First-principles data

[r2SCAN meta-GGA] B1 Co1 in I41/amd (remark: the magnetic order is undecided): largest atomic magnetic moment = 0.34 μB, saturation magnetization = 0.23 T, magnitude of the spin polarisation P at the Fermi energy = 26 %, energy of the lowest non-ferromagnetic order relative to the ferromagnetic state = 2 meV per magnetic atom
[DFT (PBEsol)] In1 Zr1 in Cmcm, (010)-oriented surface: work function φ = 4.6 eV
[r²SCAN+U] DyFeO3 in Pnma: elongation of the Wulff shape = 1.05, equilibrium crystal shape (ECS) flatness = 1.03, Wulff area fraction of the main facet family = 64 %, weighted surface energy γ̄ (Wulff shape) = 1.42 J/m2, nanoparticle formation energy (size 5 nm) = -2.772 eV per atom, Wadell sphericity of the Wulff polyhedron = 0.92
[r²SCAN+rVV10] F6 Sn1 Zn1 in R-3: theoretical E_g (direct) = 4.61 eV